Calculated properties

1. TaAlB₄ (P6/mmm): r²SCAN, from the Fermi surface average unscreened plasma frequency 4.91 eV
2. CaIn₃N₄ (P-43m): r²SCAN+rVV10, from the Fermi surface average unscreened plasma frequency 0.98 eV
3. Cu3Ti-type Cu₃Sn: r²SCAN+rVV10, from the Fermi surface average unscreened plasma frequency 7.50 eV
4. Ag₂Au (Immm): r²SCAN, from the Fermi surface average unscreened plasma frequency 8.23 eV
5. Ba₂Nb₅V₃O₁₁N (Amm2): r²SCAN, from the Fermi surface average unscreened plasma frequency 2.68 eV
6. HfBeSi (P6₃/mmc): r²SCAN+rVV10, from the Fermi surface average unscreened plasma frequency 2.82 eV
7. GaAl₂C (P-3m1): r²SCAN, from the Fermi surface average unscreened plasma frequency 5.18 eV
8. HfCl (P4/nmm): r²SCAN+D4, from the Fermi surface average unscreened plasma frequency 3.41 eV
9. LuHfB₄ (P6/mmm): r²SCAN, from the Fermi surface average unscreened plasma frequency 5.72 eV
10. HfBeAs (P-6m2): r²SCAN+rVV10, from the Fermi surface average unscreened plasma frequency 7.01 eV
11. Dy₆MgSc₂HfS₁₄ (Pm): r²SCAN+rVV10, from the Fermi surface average unscreened plasma frequency 1.86 eV
12. Y₅Cd₂Bi (I4/mcm): r²SCAN, from the Fermi surface average unscreened plasma frequency 1.67 eV
13. NbS₂ (R-3m): r²SCAN, from the Fermi surface average unscreened plasma frequency 4.34 eV
14. Ni₃Ga₃Al (R3m): r²SCAN, from the Fermi surface average unscreened plasma frequency 5.95 eV
15. CsAu₃Ga₄ (P4/mmm): r²SCAN+rVV10, from the Fermi surface average unscreened plasma frequency 5.22 eV
16. AuCu3-type ScIn3 (Pm-3m): r²SCAN, from the Fermi surface average unscreened plasma frequency 6.17 eV